Computed values

Task: estimate the HSE06 result for the (10-10) surface plane of lonsdaleite germanium (H-terminated 10.4 Å slab).
Answer: ionization energy 4.7 eV

Q: What does HSEsol give for the (100) surface of AuPS4 [I-4] (6.6 Å film)?
A: The ionization energy is 6.9 eV.